low-density a-InGaZnO4 (ρ = 5.24 g/cm³), metal with a share of the trapped electrons at an O vacancy (charge 0) | HSE06 on r²SCAN geometries (remark: such values missed their lab check; a learned potential made the glass; some sites aren't minima in HSE06; some sites include a lasting rearrangement of the glass) | gallium-71 quadrupolar coupling magnitude C_Q averaged across 24 sites where the atom is gallium: 21.3 MHz | min abs(C_Q) of ⁷¹Ga for 24 sites with Ga as that atom: 9.9 MHz | ⁷¹Ga nuclear quadrupole coupling constant C_Q (largest absolute value, 24 sites with Ga in that position): 37.9 MHz | 1σ spread of the ⁷¹Ga NQCC (C_Q, absolute value) across 24 Ga-occupied sites: 7.7 MHz
In-Ga-O in the amorphous phase (In:Ga at. ratio 1:5), nearest metal to an H on metal at an O vacancy holding one H (charge -1; with two electrons trapped on metals) | LAK on r²SCAN geometries (remark: such values missed their lab check; a learned potential made the glass; some sites include a lasting rearrangement of the glass; most sites are probably less stable than at charge +1) | gallium-71 quadrupolar coupling magnitude C_Q averaged across 6 sites where the atom is gallium: 19.3 MHz | min abs(C_Q) of ⁷¹Ga for 6 sites with Ga as that atom: 8.6 MHz | ⁷¹Ga nuclear quadrupole coupling constant C_Q (largest absolute value, 6 sites with Ga in that position): 30.6 MHz | 1σ spread of the ⁷¹Ga NQCC (C_Q, absolute value) across 6 Ga-occupied sites: 7.3 MHz